{"formula": "Si0.5Ge0.5(100)-(2×1), with one H on each dimer atom", "case": "reaction GeCl4 → GeCl3* + Cl*, 1.22 nm² cell", "xc": "r²SCAN+rVV10", "remark": "one random arrangement of the alloy; other bonds change too", "length of the new Ge-Si bond in the product [Å]": 2.39, "length of the new Cl-Ge bond in the product [Å]": 2.19}